rev-vdW-DF2 run on the reaction N2O* → N2* + O* on Ru(0001) precovered with 7.9 CO per nm², 1.02 nm² cell (remark: this method missed its lab check on clean surfaces' barriers) finished: Ea from the adsorbed reactant = 0.20 eV, reverse barrier height, Eb,rev, from products at infinite separation on the surface = 3.03 eV, Ea,app (from the gas-phase reactant) = -0.68 eV, ΔΔE_TS (covered − clean, each vs. gas phase) = 0.52 eV
HSE06-D3(BJ)//r2SCAN+rVV10 run on Si0.5Ge0.5(100)-(2×1), with one H on each dimer atom, etch step (*GeH)(*Si)2SiF + HF(g) + H2O(g) → (*Si)2SiF2 + *GeH2 + H2O(g) (HF breaking the Si-Ge dimer bond, with H2O as the proton's relay), at the Si that starts bonded to F at 1.62, Si at 2.35, Si at 2.36 and Ge at 2.46 Å, whose 2.46 Å bond breaks, 1.22 nm² cell (remark: its k-points omit Γ, so the gap may be too wide; one random arrangement of the alloy) finished: computed HOMO–LUMO gap of the thin slab before the step, including surface states = 2.00 eV, vacuum-referenced highest occupied eigenvalue of the slab prior to the step = -5.45 eV, LUMO level of the slab before the etch step (E_vac = 0) = -3.45 eV, computed electronic gap of the thin product slab (surface states included, no gas-phase products present) = 2.11 eV, slab HOMO energy vs. vacuum after reaction, with any gas-phase product removed = -5.46 eV, vacuum-referenced energy of the slab's lowest unoccupied state after reaction and desorption of any volatile product = -3.35 eV
LAK run on Cu3 P1 (P-3m1), structure optimized with r2SCAN (remark: the lattice has imaginary phonons at 295 K in one or more functionals) finished: product of bulk resistivity and electron mean free path for current along a, with constant mean free path = 12.9 ×10⁻¹⁶ Ω m², ρλ along the c axis at constant λ = 18.1 ×10⁻¹⁶ Ω m², ρλ (constant λ, from direction-averaged σ) = 14.3 ×10⁻¹⁶ Ω m²
PBE0-D3(BJ)//ωB97X-D3(BJ) run on gas-phase ligand exchange Mo(CH2CHCH2)Cp(CO)2 + Zn(C2H5)2 → Mo(C2H5)Cp(CO)2 + Zn(CH2CHCH2)(C2H5) (remark: not checked against measurements) finished: ΔH of reaction at 298 K = 99.4 kJ mol⁻¹
r²SCAN run on In1 P1, N replacing P, zero net charge finished: separation between the nitrogen atom and each of its 4 nearest indium atoms = 2.26 Å, k_stretch(N–In) for the 4 nearest In atoms = 4.8 eV/Å²
ωB97M-V//ωB97X-D3(BJ) run on the gas-phase dissociation CH2Cl⁺ → CHCl + H⁺ (remark: not checked against measurements; a ground state's spin is unsure) finished: dissociation energy at 0 K = 9.08 eV
ωB97X-D3(BJ) run on gaseous Ni(allyl), name: (allyl)nickel finished: energy of zero-point vibrations = 1.881 eV
HSE06 ΔSCF on r2SCAN+rVV10 geometries run on α-cristobalite SiO2(101) slab terminated by 2.4 Me3SiO and 2.4 OH groups per nm² of surface, C atom (in C2HF3O2; bonded to 2 O and C, and to C of the surface) of reacted CF3COOH (turned into C3H4F3O2 (with CH3 from the slab, on Si)), adsorbate coverage of 0.61 per nm² (remark: not checked against measurements; one of several forms of this termination; other products may be lower) finished: ΔEB(C 1s) relative to C coordinated by 2 O and one C in CF3COOH gas = -2.89 eV
r2SCAN+rVV10 run on unsupported (001) slab of rutile GeO2 (space group P42/mnm) containing 16 cation layers, adsorbate-free (remark: not checked against measurements) finished: cation interlayer distance d_7,8, counted from the surface and averaged over the two sides of the slab = 1.422 Å, cation interlayer distance d_8,9, counted from the surface and averaged over the two sides of the slab = 1.450 Å
HSE06 run on Ga1 N1, Au replacing Ga, q = +1, spin state 2S = 3 (remark: from a small supercell, whose images affect the defect strongly) finished: separation between the gold atom and each of its 4 nearest nitrogen atoms = 2.12 Å, k_stretch(Au–N) for the 4 nearest N atoms = 4.5 eV/Å²
r²SCAN run on V_O near the a-SiO2/a-InGaZnO4 interface, site in the amorphous SiO2 film, 5.6 Å off interface 2, CN = 2 (Si) (remark: one site in one model; not converged with the cell's size; the same calculation in HSE06 missed its lab check) finished: Et − Ev (+2/0), a-InGaZnO4 = 1.36 eV
ωB97X-D3(BJ) run on vapor-phase SiF2 insertion into a bond of AlF3 producing Al(SiF3)F2 finished: first reactant's reacting Al–F bond length = 1.64 Å, BO_Mayer(Al–F) of the reacting bond in reactant 1 = 1.15, Hirshfeld partial charge on the Al atom of the first reactant = 0.86 e
PBE0-D3(BJ)//ωB97X-D3(BJ) run on gas-phase electron-impact dissociative ionization e + SeBr2 → SeBr⁺ + Br + 2e (remark: not checked against measurements) finished: thermochemical threshold Eth(0 K) = 11.11 eV
r²SCAN run on Mo (Im-3m), in uniaxial strain normal to (110), lateral lattice held finished: interatomic distance for the most elongated Mo–Mo neighbor pair under 0% tensile strain = 2.729 Å, interatomic distance for the most elongated Mo–Mo neighbor pair under 1.2% tensile strain = 2.751 Å, interatomic distance for the most elongated Mo–Mo neighbor pair under 3% tensile strain = 2.784 Å, interatomic distance for the most elongated Mo–Mo neighbor pair under 6% tensile strain = 2.839 Å, interatomic distance for the most elongated Mo–Mo neighbor pair under 9% tensile strain = 2.895 Å, interatomic distance for the most elongated Mo–Mo neighbor pair under 12% tensile strain = 2.952 Å
r²SCAN run on Al1 Ni1 (Pm-3m), interstitial H atom finished: point-defect relaxation volume from a 216-site supercell calculation = 3.4 Å³, separation between the defect atom and its nearest Ni neighbour = 1.57 Å, Bader charge of the H defect atom = -0.65 e
PW6B95-D3(BJ)//ωB97X-D3(BJ) run on InF3···N2H4 precursor complex on the gas-phase protolysis pathway to In(NH2NH)F2 + HF, 2S+1 = 1 (remark: not checked against measurements) finished: enthalpy relative to the separated reactants at 298 K = -140.0 kJ mol⁻¹
r²SCAN run on As1 Ga2 Rh5 (Pbam), c < a < b setting finished: lattice constant a = 5.453 Å, lattice parameter b = 10.186 Å, lattice constant c = 4.017 Å
rev-vdW-DF2 on r2SCAN+rVV10 geometries run on amorphous InGaZnO4, one He atom, at one cell's lowest site, centred 1.35 Å from the nearest atom of the undisturbed glass, closest contact He to O 2.55 Å (remark: not checked against measurements; a learned potential made the glass; bonds of the glass change) finished: incorporation energy E_inc (free-gas reference, negative means bound) = 0.25 eV
transition-state theory on PBE0-D3(BJ) run on the gas-phase reaction InEt3 + HF → InEt2F + C2H6 (remark: not checked against measurements; the reactants first form a complex; the barrier from the reactants' complex may be much higher) finished: log10(k′/s⁻¹), with k′ the pseudo-first-order rate constant at 100 Pa co-reactant and 200 °C = 3.3, log10(k′/s⁻¹), with k′ the pseudo-first-order rate constant at 100 Pa co-reactant and 300 °C = 3.2, log10(k′/s⁻¹), with k′ the pseudo-first-order rate constant at 100 Pa co-reactant and 400 °C = 3.1
r²SCAN run on amorphous oxide with a metal composition of In:Ga:Zn = 3:1:2, O atom (neighbours Zn at 2.02 Å (which has 4 O), In at 2.15 Å (5 O), In at 2.17 Å (6 O), Zn at 2.23 Å (5 O); 3.23 Å from the defect) at an O vacancy holding one H (charge +1; as H on metal; the missing O was bonded to 2 In and 2 Zn; nearest metals Zn at 1.8 Å, In at 2.1 Å, In at 2.5 Å, Zn at 2.6 Å and In at 3.1 Å) (remark: not checked against measurements; a learned potential made the glass; without the cell's charged background, about 0.2 eV higher per unit of positive charge; with the core hole its sign may differ) finished: initial-state chemical shift of the O 1s binding energy from its mean in the defect-free film = 0.01 eV, initial-state ΔBE(O 1s) vs. the same atom without the defect = -0.51 eV
ωB97X-D3(BJ) run on gaseous Pt(OH)2, name: dihydroxoplatinum (remark: a ground state's spin is unsure) finished: Hirshfeld charge q(Pt) = 0.37 e, Hirshfeld partial charge of each hydroxide ligand = -0.19 e, net Hirshfeld spin population at the Pt site = 1.42, integrated spin density per hydroxyl ligand (Hirshfeld partitioning) = 0.29
transition-state theory on r2SCAN+rVV10 (no better than guessing on published processes) run on Mo(110) (clean) vs. a-SiO2 (4.1 OH nm⁻²), initial uptake of tricarbonyl(trimethylenemethane)ruthenium with no inhibitor, precursor partial pressure 10 Pa (remark: this method missed its lab check on sticking probabilities; first steps on ideal surfaces, not a film's selectivity; one patch of a glass that a learned potential made; the reference surface relaxed to a lower form; the slab has a lower form; this approach missed its lab check on selectivity; uptake on Mo(110) may be too high) finished: log10 uptake rate on Mo(110) minus log10 uptake rate on SiO2 at 150 °C = 7.6
HSE06 run on substitutional W at the In site with added H near the interface between amorphous Al2O3 and bixbyite In2O3(001), 0.9 Å from interface 1, on the bixbyite In2O3 side (remark: one site in one model; the passivant doesn't stay bonded at the defect; its depth differs with its charge; this method missed its lab check) finished: isotropic 183W hyperfine parameter at the most spin-polarized atom in charge state +3 = -128.8 MHz
transition-state theory on HSE06-D3(BJ)//r2SCAN+rVV10 run on hydroxylated α-Al2O3(0001), with 15.3 bridging OH per nm², reaction O-AlMe(OiPr)* + H2O → O-Al(OH)(OiPr)* + CH4 (co-reactant's ligand exchange; following O-H* + AlMe2(OiPr) → O-AlMe(OiPr)* + CH4; the grafted Al is bonded to one O and one OH of the surface), 1.37 nm² cell (remark: r2SCAN+rVV10 missed its lab check on barriers) finished: log10 of the rate in s⁻¹ per unoccupied site for gas-phase reactant at 1 Torr crossing the barrier at 100 °C = 1.3, log10 of the rate in s⁻¹ per unoccupied site for gas-phase reactant at 1 Torr crossing the barrier at 200 °C = 1.4, log10 of the rate in s⁻¹ per unoccupied site for gas-phase reactant at 1 Torr crossing the barrier at 300 °C = 1.4, log10 of the rate in s⁻¹ per unoccupied site for gas-phase reactant at 1 Torr crossing the barrier at 400 °C = 1.5, log10[k(100 °C)/s⁻¹], starting from the adsorbed state = 2.6, log10[k(200 °C)/s⁻¹], starting from the adsorbed state = 4.7
r²SCAN run on Cu (Fm-3m), interstitial F atom, lowest-energy site, F coordinated by 6 Cu, relative to gas-phase F2 (remark: not checked against measurements) finished: solution energy without ZPE correction = 0.18 eV, dissolution energy including zero-point vibrational energy = 0.21 eV
r2SCAN on HSE06 geometries run on bixbyite In2O3, indium–oxygen divacancy, charge 0, spin 1/2, on the In site with 6 O at a mean 2.19 Å, about C1 symmetry, nucleus: In with 6 O at 2.13 to 2.24 Å, 4.74 Å from the atom with the most spin (remark: this charge is never the stable one) finished: NQCC of ¹¹⁵In = -84.2 MHz, spin-up minus spin-down electron count in the atom's Voronoi cell = 0.001 electrons
PBE0-D3(BJ)//ωB97X-D3(BJ) run on gaseous ZrMe, name: methylzirconium (remark: not checked against measurements; a ground state's spin is unsure) finished: vertical ionization energy = 6.10 eV, IE_ad = 6.08 eV, electron affinity at the fixed neutral geometry = 0.65 eV, AEA = 0.70 eV
HSE06 run on an interstitial N2 molecule in amorphous In-Ga-Zn oxide (In:Ga:Zn = 3:1:1), at a site beside a void where it rests at charge 0 as an N2 molecule, with N bonded to no metal, and N bonded to no metal, Fermi level at the conduction band minimum, against N2 gas (remark: a learned potential made the glass; not checked against measurements; without dispersion; one site in one model) finished: defect formation energy E^f[X^q] for q = 0 = 1.04 eV
transition-state theory on r2SCAN+rVV10 run on clean (100)-oriented TiN surface, reaction Ru(EtCp)(dmpd) → Ru(dmpd)* + EtCp* (Ru(EtCp)(dmpd) = (2,4-dimethylpentadienyl)(ethylcyclopentadienyl)ruthenium) at a full inhibitor layer of trimethoxy(propyl)silane (bound by Si(nPr)(OMe)3 → SiC5H13O2* + CH3O*; 1.7 per nm²), 1.78 nm² periodic slab, gas held at 10 Pa (remark: not checked against measurements; from a constrained structure, not a true saddle; its electronic state is in doubt; with estimated vibrations) finished: activation energy of the reaction from the adsorbed state, from the local Arrhenius slope at 250 °C = 3.13 eV, log10 of the attempt frequency for reaction from the adsorbed state in s⁻¹ at 250 °C = 13.9, lg(k/s⁻¹) for the reaction starting from the adsorbed state, 250 °C = -16.2, log10 of the forward rate per site in s⁻¹ at 250 °C, ignoring the reverse reaction = -25.9
LAK on r2SCAN geometries run on amorphous Ga2O3, Ga atom (with a share of the trapped electrons; neighbours O at 1.88, 1.94, 2.04 and 2.07 Å; nearest metal Ga at 2.60 Å; 1.63 Å from the defect) at an O vacancy (charge 0; the missing O was bonded to 3 Ga; nearest metals Ga at 1.4 Å, Ga at 1.6 Å, Ga at 2.1 Å, Ga at 3.0 Å and Ga at 3.4 Å) (remark: such values missed their lab check; a learned potential made the glass) finished: ⁷¹Ga quadrupole coupling C_Q (eQV_zz/h) = -22.5 MHz, ηQ = 0.14
PBEsol ΔSCF on r2SCAN+rVV10 geometries run on bare C54-phase TiSi2(001), C atom (bonded to 2 H and C, and to Si and Ti of the surface; one of 2 alike) of intact adsorbed C2H4, adsorbate coverage of 0.64 per nm² (remark: its lab check passed, but had no case like this; the thin slab distorts; the surface is metastable, as it has a lower form) finished: EB(C 1s) (EF = 0, calibrated to one experimental line) = 284.52 eV
RPBE on rescaled rev-vdW-DF2 geometries run on Sn_Ti defect 1.3 Å beneath the Al-terminated (110) surface of Al3Ti, Sn shifts off the site during geometry optimization (remark: the same calculation in rev-vdW-DF2 missed its lab check on pure metals) finished: substitution energy E_sub (Sn from solid α-Sn, Ti to solid Ti) = 1.66 eV, energy of segregation from the corresponding site 4.0 Å deep to this site (negative if favorable) = -0.65 eV